At the PET-OMat-S (machine-learned potential) level, B2CaLaNi6Pt2 (P6/mmm) (biaxially strained by +2% in the (0001) plane) shows an E(ε) − E(0) of 8.724 meV/atom and an average in-plane stress (tensile positive) of 4.932 GPa.
According to r²SCAN, Cd4Ni2Pt (R-3m) has a DOS within ~0.2 eV of E_F of 0.407 states/eV per atom.
At the PBEsol level, CdPb4Se5 (I4/mmm) shows a wavenumber of the lowest-lying optical phonon at the Brillouin zone centre (negative if imaginary) of -43.45 1/cm.
According to HSE06+D3, C16H4F6P2Se2 (P-1) has a mean atomic volume of 13.2 Å^3/atom.
According to PBEsol, Ta7Co6 (R-3m) (at 3 GPa) has a mean atomic volume of 13.7 Å^3/atom.
According to r2SCAN+D3(BJ), N (P-1) (-0.75% [010] uniaxial strain) (remark: doubtful) has a directional harmonic mean hole mass ⟨1/m_h*⟩⁻¹ of 5.173 m₀.
At the HSE06+D3(BJ) level, C7H6N4S (P-1) (under 1.5 GPa pressure) shows a calculated smallest valence-to-conduction band gap at the same k-point of 2.808 eV.
At the HSE06 level, MgPd4Zn3 (P4/mmm) shows a K_0 of 132 GPa.